Calculations on a B interstitial in 4H-SiC (total magnetization (μB): 0 for q = +3, 1 for q = +2, metastable minimum for q = +2) with HISS (remark: one vibration describes it poorly; from an extrapolated curve; such values missed their lab check) yield a Huang–Rhys factor S for relaxation in charge state +2 from the geometry of charge state +3 of 29.

With DFT-HSE06, we obtain for interstitial H in beta-Si3N4 (space group P63/m) (net spin 0 μB at charge +1 and 1 μB at charge 0, in a metastable form at charge +1) (remark: a lower electronic state was found; one charge is never the lowest (negative U); one vibration describes it poorly; such values missed their lab check) a Huang–Rhys factor S for relaxation in charge state +1 from the geometry of charge state 0 of 14, an effective phonon energy ħΩ in charge state +1, along the +1/0 configuration coordinate of 344 meV and an effective phonon energy ħΩ in charge state 0, along the +1/0 configuration coordinate of 66 meV.

Calculations on a missing Hf atom in baddeleyite-type HfO₂ (total magnetization (μB): 0 for q = -2, 1 for q = -3, metastable minimum for q = -2) with DFT-r2SCAN (remark: one charge is never the lowest (negative U); one vibration describes it poorly; from an extrapolated curve; such values missed their lab check) yield a Huang–Rhys factor S for relaxation in charge state -2 from the geometry of charge state -3 of 59.

Calculations on C on the O site in alpha-quartz SiO₂ (net magnetization 1 μB (q = -1), 0 μB (q = -2)) with DFT-HSE06 (remark: one vibration describes it poorly; such values missed their lab check) yield a Huang–Rhys factor S for relaxation in charge state -1 from the geometry of charge state -2 of 21, an effective phonon energy ħΩ in charge state -1, along the -1/-2 configuration coordinate of 77 meV, a Huang–Rhys factor S for relaxation in charge state -2 from the geometry of charge state -1 of 35, an effective phonon energy ħΩ in charge state -2, along the -1/-2 configuration coordinate of 63 meV and a full width at half maximum of the emission band at 0 K for hole capture at charge -2 of 0.54 eV.